Calculated properties

Crystal  Space group  Case  Functional  Result
tetragonal SrY₃Zn₂  P4/mmm  -  PET-OMAD-S (machine-learned potential)  lowest zone-centre optic mode frequency (negative when imaginary) 54.09 cm⁻¹
CaCuNiGa2  I-4m2  -  DFT (PBEsol)  lowest zone-centre optic mode frequency (negative when imaginary) 55.80 cm⁻¹
tetragonal MgHfZn₆  P4/mmm  -  PET-OMat-S (machine-learned potential)  lowest zone-centre optic mode frequency (negative when imaginary) 85.18 cm⁻¹
CaGe4O9  C2  -  DFT (PBEsol)  lowest zone-centre optic mode frequency (negative when imaginary) 93.46 cm⁻¹; ε∞ (isotropic average) 3.593; directionally averaged long-wavelength refractive index 1.895
Sr3Bi2  P-3m1  -  hybrid DFT (HSE06)  lowest zone-centre optic mode frequency (negative when imaginary) 55.66 cm⁻¹
Zn2InNO2  Cmc21  -  DFT (PBEsol)  lowest zone-centre optic mode frequency (negative when imaginary) 85.43 cm⁻¹; directionally averaged lattice thermal conductivity κL at 300 K 22.79 W/(m·K); average lattice thermal conductivity of the isotopically pure crystal at 300 K 23.89 W/(m·K)
Hg7S5SeTe  R3m  -  MACE-MPA-0 (machine-learned potential)  lowest zone-centre optic mode frequency (negative when imaginary) -130.0 cm⁻¹
monoclinic In₂TiF₆  C2/m  -  PET-MAD-S 1.6 (machine-learned potential)  lowest zone-centre optic mode frequency (negative when imaginary) 20.73 cm⁻¹
trigonal HgMg₃SeTe₃  P3m1  -  PET-MAD-S 1.6 (machine-learned potential)  lowest zone-centre optic mode frequency (negative when imaginary) 18.12 cm⁻¹
rhombohedral Sr₂AgO₂I  R-3m  -  DFT (PBEsol)  lowest zone-centre optic mode frequency (negative when imaginary) 51.51 cm⁻¹; ε∞ (isotropic average) 4.282; directionally averaged lattice thermal conductivity κL at 300 K 3.594 W/(m·K); lattice thermal conductivity perpendicular to the c axis at 300 K 3.898 W/(m·K); c-axis component of the lattice thermal conductivity tensor at 300 K 2.987 W/(m·K); average lattice thermal conductivity of the isotopically pure crystal at 300 K 3.612 W/(m·K)
trigonal MgCd₂S₂Te  P3m1  under 6 GPa  HISS  lowest zone-centre optic mode frequency (negative when imaginary) 26.40 cm⁻¹
L12 ZrPt3  Pm-3m  +0.75% biaxial strain in the (001) plane  MACE-MPA-0 (machine-learned potential)  lowest zone-centre optic mode frequency (negative when imaginary) 106.0 cm⁻¹